Formula & Symmetry & Theory & Mean distance from the Mg site to its 2 nearest neighbours [Å] \\
\hline
Mg3HfSe2Br6 & P21/c, #14 & DFT-PBEsol & 2.521 \\
ZnMg2S2Se & C2, #5 & DFT-PBEsol & 2.567 \\
AgMgPS2O2 & C2 & hybrid DFT (HSE06) & 1.944 \\